First-principles data

We ran r2SCAN+U on K2NiF4-type Sr2MnO4 (calculated at 600 K) and found that its lattice heat conductivity is 5.1 W/(m·K), its lattice thermal conductivity κ_pure of isotopically pure material is 5.1 W/(m·K), its κL at 100 nm grain size is 3.9 W/(m·K), its thermal diffusivity α (lattice only) is 1.7 mm²/s, its volumetric heat capacity at constant volume is 3.05 MJ/(m³ K) and its heat-capacity-weighted phonon–phonon linewidth in per cent of frequency is 4.2. We ran r2SCAN on Er(SeO3)F (space group P21/c) and found that its 1D u_rms(Er) at 0 K is 0.031 angstrom, its 1D u_rms(Se) at 0 K is 0.036 angstrom, its 1D u_rms(O) at 0 K is 0.060 angstrom and its 1D u_rms(F) at 0 K is 0.061 angstrom.